We ran HSE06+SOC on electrons in Ag5VS4F2 in Amm2 and found that its thermopower at 300 K for a doping level of 1e+18 cm⁻³ is -531 uV/K, its thermopower at 300 K for a doping level of 1e+19 cm⁻³ is -337 uV/K, its thermopower at 300 K for a doping level of 1e+20 cm⁻³ is -165 uV/K and its thermopower at 300 K for a doping level of 1e+21 cm⁻³ is -41 uV/K.
We ran r2SCAN+SOC on free carriers (electrons) in zabuyelite (lithium carbonate) in C2/c and found that its thermopower at 300 K for a doping level of 1e+18 cm⁻³ is -622 uV/K, its thermopower at 300 K for a doping level of 1e+19 cm⁻³ is -424 uV/K, its thermopower at 300 K for a doping level of 1e+20 cm⁻³ is -228 uV/K and its thermopower at 300 K for a doping level of 1e+21 cm⁻³ is -67 uV/K.
When free carriers (electrons) in orthorhombic Br2Tl in Pnna is calculated with r2SCAN+SOC, the thermopower at 300 K for a doping level of 1e+18 cm⁻³ is -432 uV/K, the thermopower at 300 K for a doping level of 1e+19 cm⁻³ is -240 uV/K, the thermopower at 300 K for a doping level of 1e+20 cm⁻³ is -94 uV/K and the thermopower at 300 K for a doping level of 1e+21 cm⁻³ is -52 uV/K.
We ran HSE06+SOC on free carriers (electrons) in orthorhombic As4Ca3In2 in Pnnm and found that its thermopower at 300 K for a doping level of 1e+18 cm⁻³ is -212 uV/K, its thermopower at 300 K for a doping level of 1e+19 cm⁻³ is -77 uV/K and its thermopower at 300 K for a doping level of 1e+20 cm⁻³ is -84 uV/K.
When free carriers (electrons) in monoclinic BiO4Te in C2 is calculated with r2SCAN+SOC, the thermopower at 300 K for a doping level of 1e+18 cm⁻³ is -501 uV/K, the thermopower at 300 K for a doping level of 1e+19 cm⁻³ is -307 uV/K, the thermopower at 300 K for a doping level of 1e+20 cm⁻³ is -144 uV/K and the thermopower at 300 K for a doping level of 1e+21 cm⁻³ is -65 uV/K.
When free carriers (electrons) in cubic InO6Sr2Ta in Fm-3m is calculated with r2SCAN+SOC, the thermopower at 300 K for a doping level of 1e+18 cm⁻³ is -701 uV/K, the thermopower at 300 K for a doping level of 1e+19 cm⁻³ is -503 uV/K, the thermopower at 300 K for a doping level of 1e+20 cm⁻³ is -310 uV/K and the thermopower at 300 K for a doping level of 1e+21 cm⁻³ is -149 uV/K.
When free carriers (electrons) in tetragonal AgInMg2Te4 in I-42m is calculated with HSE06+SOC, the thermopower at 300 K for a doping level of 1e+18 cm⁻³ is -262 uV/K, the thermopower at 300 K for a doping level of 1e+19 cm⁻³ is -100 uV/K and the thermopower at 300 K for a doping level of 1e+20 cm⁻³ is -57 uV/K.
We ran r2SCAN+SOC on electrons in BaSn2O2(OH)2 in P21/m and found that its thermopower at 300 K for a doping level of 1e+18 cm⁻³ is -530 uV/K, its thermopower at 300 K for a doping level of 1e+19 cm⁻³ is -334 uV/K, its thermopower at 300 K for a doping level of 1e+20 cm⁻³ is -154 uV/K and its thermopower at 300 K for a doping level of 1e+21 cm⁻³ is -47 uV/K.